DFT results

(101) surface of α-cristobalite SiO2 bearing 2.4 trimethylsiloxy and 2.4 OH groups per square nanometer, C atom (in C3H6O2; bonded to 3 H and C) of reacted EtCOOH (turned into C4H9O2 (with CH3 from the slab, on Si)), surface coverage 0.61 nm⁻²
functional: HSE06 ΔSCF on r²SCAN+rVV10 geometries
remark: its lab check passed, but had no case like this; one of several forms of this termination; other products may be lower
C 1s XPS binding energy referred to the vacuum level of the surface before adsorption and calibrated to a single measured peak: 289.15 eV